First-principles data

With r2SCAN meta-GGA, we obtain for O-vacancy defect in an a-In-Zn-O film composition of In:Zn = 1:2 (atomic) (averaged over samples, EF at the CBM, relative to ½O2) (remark: a learned potential made the glass; not checked against measurements) a formation energy at the most stable site (charge +2) of 1.46 eV and a formation energy at the most stable site (charge 0) of 2.72 eV. Calculations on an O vacancy in amorphous InGaZnO4 of low density (5.24 g/cm³) (168-atom sample no. 7, Fermi level at the conduction band minimum, against ½O2) with HISS (remark: a learned potential made the glass; not checked against measurements) yield a formation energy at the most stable site (charge +2) of 3.21 eV and a formation energy at the most stable site (charge 0) of 2.53 eV. Calculations on an O vacancy in amorphous In-Ga-Zn oxide (In:Ga:Zn = 5:1:6) (162-atom sample no. 2, Fermi level at the conduction band minimum, against ½O2) with r2SCAN meta-GGA (remark: a learned potential made the glass; not checked against measurements; corrected for the glass's own relaxation) yield a formation energy at the most stable site (charge +2) of 1.35 eV. With r2SCAN meta-GGA, we obtain for interstitial H in amorphous In-Ga oxide (In:Ga = 1:2) (180-atom sample no. 3, Fermi level at the conduction band minimum, against ½H2) (remark: a learned potential made the glass; not checked against measurements) a formation energy at the most stable site (charge +1) of -0.88 eV, a formation energy at the most stable site (charge -1, counting only the hydride at -1) of 0.85 eV and a formation energy at the most stable site (charge -1, as a hydroxyl beside two trapped electrons) of 0.69 eV. With HISS, we obtain for an O vacancy in amorphous In-Ga-Zn oxide (In:Ga:Zn = 1:3:6) (154-atom sample no. 4, Fermi level at the conduction band minimum, against ½O2) (remark: a learned potential made the glass; not checked against measurements) a formation energy at the most stable site (charge 0) of 2.92 eV. Calculations on H_i defect in amorphous In-Ga-Zn oxide, cation ratio In:Ga:Zn = 1:1:2 (162-atom supercell, sample 1, EF at the CBM, referenced to ½H2) with HISS (remark: a learned potential made the glass; not checked against measurements; includes a lasting rearrangement of the glass) yield a formation energy at the most stable site (charge -1, as a hydroxyl beside two trapped electrons) of -0.12 eV. Calculations on oxygen vacancy in amorphous indium–gallium–zinc oxide (In:Ga:Zn atomic ratio 2:1:2) (161-atom supercell, sample 5, EF at the CBM, referenced to ½O2) with DD-PBE0 (remark: a learned potential made the glass; not checked against measurements; corrected for the glass's own relaxation) yield a formation energy at the most stable site (charge +2) of 2.45 eV. With HSE06 hybrid DFT, we obtain for H_i defect in amorphous In-Ga-Zn oxide, cation ratio In:Ga:Zn = 3:2:1 (174-atom supercell, sample 3, EF at the CBM, referenced to ½H2) (remark: a learned potential made the glass; not checked against measurements) a formation energy at the most stable site (charge +1) of -1.25 eV and a formation energy at the most stable site (charge -1, counting only the hydride at -1) of 1.04 eV. Calculations on an O vacancy in amorphous In-Ga oxide (In:Ga = 1:5) (180-atom sample no. 4, Fermi level at the conduction band minimum, against ½O2) with DD-PBE0 (remark: a learned potential made the glass; not checked against measurements; corrected for the glass's own relaxation) yield a formation energy at the most stable site (charge +2) of 3.99 eV. With HISS, we obtain for oxygen vacancy in amorphous indium–gallium–zinc oxide (In:Ga:Zn atomic ratio 2:1:1) (171-atom supercell, sample 1, EF at the CBM, referenced to ½O2) (remark: a learned potential made the glass; not checked against measurements; corrected for the glass's own relaxation) a formation energy at the most stable site (charge +2) of 3.19 eV. Calculations on H interstitial in amorphous Ga-Zn-O (Ga:Zn = 1:2) (156-atom supercell, sample 7, EF at the CBM, referenced to ½H2) with DD-PBE0 (remark: a learned potential made the glass; not checked against measurements; includes a lasting rearrangement of the glass) yield a formation energy at the most stable site (charge -1, as a hydroxyl beside two trapped electrons) of -0.41 eV. Calculations on interstitial H in amorphous In-Zn oxide (In:Zn = 1:3) (153-atom sample no. 5, Fermi level at the conduction band minimum, against ½H2) with HSE06 (relaxed in HSE06) (remark: a learned potential made the glass; not checked against measurements) yield a formation energy at the most stable site (charge +1) of -1.27 eV, a formation energy at the most stable site (charge -1, counting only the hydride at -1) of 1.14 eV and a formation energy at the most stable site (charge -1, as a hydroxyl beside two trapped electrons) of 0.31 eV. Calculations on H interstitial in amorphous In-Ga-O (In:Ga = 1:1) (180-atom supercell, sample 2, EF at the CBM, referenced to ½H2) with HSE06 (relaxed in HSE06) (remark: a learned potential made the glass; not checked against measurements) yield a formation energy at the most stable site (charge +1) of -1.06 eV and a formation energy at the most stable site (charge -1, counting only the hydride at -1) of 0.99 eV. Calculations on an O vacancy in amorphous In-Ga oxide (In:Ga = 2:1) (180-atom sample no. 1, Fermi level at the conduction band minimum, against ½O2) with r2SCAN meta-GGA (remark: a learned potential made the glass; not checked against measurements) yield a formation energy at the most stable site (charge +2) of 1.40 eV and a formation energy at the most stable site (charge 0) of 2.78 eV. With r2SCAN meta-GGA, we obtain for oxygen vacancy in amorphous indium–gallium–zinc oxide (In:Ga:Zn atomic ratio 1:1:4) (156-atom supercell, sample 5, EF at the CBM, referenced to ½O2) (remark: a learned potential made the glass; not checked against measurements) a formation energy at the most stable site (charge 0) of 2.75 eV. With HISS, we obtain for interstitial H in amorphous Ga-Zn oxide (Ga:Zn = 2:1) (168-atom sample no. 7, Fermi level at the conduction band minimum, against ½H2) (remark: a learned potential made the glass; not checked against measurements; includes a lasting rearrangement of the glass) a formation energy at the most stable site (charge -1, as a hydroxyl beside two trapped electrons) of -0.21 eV. Calculations on H_i defect in amorphous In-Ga-Zn oxide, cation ratio In:Ga:Zn = 3:1:2 (168-atom supercell, sample 6, EF at the CBM, referenced to ½H2) with HSE06 hybrid DFT (remark: a learned potential made the glass; not checked against measurements; includes a lasting rearrangement of the glass) yield a formation energy at the most stable site (charge -1, as a hydroxyl beside two trapped electrons) of 0.91 eV. With HSE06 hybrid DFT, we obtain for H_i defect in amorphous In-Ga-Sn oxide, cation ratio In:Ga:Sn = 4:1:1 (155-atom supercell, sample 1, EF at the CBM, referenced to ½H2) (remark: a learned potential made the glass; not checked against measurements) a formation energy at the most stable site (charge +1) of -1.48 eV, a formation energy at the most stable site (charge -1, counting only the hydride at -1) of 1.17 eV and a formation energy at the most stable site (charge -1, as a hydroxyl beside two trapped electrons) of 0.03 eV. Calculations on oxygen vacancy in amorphous indium–gallium–zinc oxide (In:Ga:Zn atomic ratio 1:3:2) (168-atom supercell, sample 2, EF at the CBM, referenced to ½O2) with HSE06 hybrid DFT (remark: a learned potential made the glass; not checked against measurements) yield a formation energy at the most stable site (charge 0) of 2.65 eV. Calculations on H interstitial in amorphous In-Zn-O (In:Zn = 2:1) (168-atom supercell, sample 4, EF at the CBM, referenced to ½H2) with HSE06 (relaxed in HSE06) (remark: a learned potential made the glass; not checked against measurements) yield a formation energy at the most stable site (charge +1) of -1.60 eV, a formation energy at the most stable site (charge -1, counting only the hydride at -1) of 0.64 eV and a formation energy at the most stable site (charge -1, as a hydroxyl beside two trapped electrons) of 0.19 eV. With r2SCAN meta-GGA, we obtain for H_i defect in amorphous In-Ga-Zn oxide, cation ratio In:Ga:Zn = 2:2:1 (168-atom supercell, sample 3, EF at the CBM, referenced to ½H2) (remark: a learned potential made the glass; not checked against measurements; includes a lasting rearrangement of the glass) a formation energy at the most stable site (charge -1, as a hydroxyl beside two trapped electrons) of 0.05 eV. Calculations on H_i defect in amorphous In-Ga-Zn oxide, cation ratio In:Ga:Zn = 4:2:3 (168-atom supercell, sample 6, EF at the CBM, referenced to ½H2) with DD-PBE0 (remark: a learned potential made the glass; not checked against measurements) yield a formation energy at the most stable site (charge +1) of -0.75 eV and a formation energy at the most stable site (charge -1, counting only the hydride at -1) of 0.33 eV. Calculations on oxygen vacancy in amorphous indium–gallium–zinc oxide (In:Ga:Zn atomic ratio 4:1:1) (174-atom supercell, sample 5, EF at the CBM, referenced to ½O2) with DD-PBE0 (remark: a learned potential made the glass; not checked against measurements) yield a formation energy at the most stable site (charge 0) of 2.61 eV. Calculations on H_i defect in amorphous In-Ga-Zn oxide, cation ratio In:Ga:Zn = 3:1:1 (168-atom supercell, sample 5, EF at the CBM, referenced to ½H2) with HISS (remark: a learned potential made the glass; not checked against measurements; includes a lasting rearrangement of the glass) yield a formation energy at the most stable site (charge -1, as a hydroxyl beside two trapped electrons) of -0.40 eV. With r2SCAN meta-GGA, we obtain for an O vacancy in amorphous In2O3 (180-atom sample no. 2, Fermi level at the conduction band minimum, against ½O2) (remark: a learned potential made the glass; not checked against measurements; the neutral vacancy may ionise in a larger cell) a formation energy at the most stable site (charge 0) of 2.42 eV. With DD-PBE0, we obtain for H interstitial in amorphous In-Ga-O (In:Ga = 3:1) (180-atom supercell, sample 7, EF at the CBM, referenced to ½H2) (remark: a learned potential made the glass; not checked against measurements; includes a lasting rearrangement of the glass) a formation energy at the most stable site (charge -1, as a hydroxyl beside two trapped electrons) of 0.29 eV. Calculations on interstitial H in amorphous In-Zn oxide (In:Zn = 1:1) (mean over samples, Fermi level at the conduction band minimum, against ½H2) with HSE06 (relaxed in HSE06) (remark: a learned potential made the glass; not checked against measurements) yield a formation energy at the most stable site (charge +1) of -1.35 eV and a formation energy at the most stable site (charge -1, counting only the hydride at -1) of 0.81 eV. With HSE06 hybrid DFT, we obtain for O-vacancy defect in an a-Ga-Zn-O film composition of Ga:Zn = 1:5 (atomic) (150-atom supercell, sample 2, EF at the CBM, referenced to ½O2) (remark: a learned potential made the glass; not checked against measurements) a formation energy at the most stable site (charge +2) of 2.74 eV. With HISS, we obtain for oxygen vacancy in amorphous indium–gallium–zinc oxide (In:Ga:Zn atomic ratio 5:1:3) (168-atom supercell, sample 6, EF at the CBM, referenced to ½O2) (remark: a learned potential made the glass; not checked against measurements) a formation energy at the most stable site (charge +2) of 2.08 eV and a formation energy at the most stable site (charge 0) of 2.85 eV. Calculations on H interstitial in amorphous Ga-Zn-O (Ga:Zn = 5:1) (174-atom supercell, sample 3, EF at the CBM, referenced to ½H2) with r2SCAN meta-GGA (remark: a learned potential made the glass; not checked against measurements; includes a lasting rearrangement of the glass) yield a formation energy at the most stable site (charge -1, as a hydroxyl beside two trapped electrons) of 0.43 eV.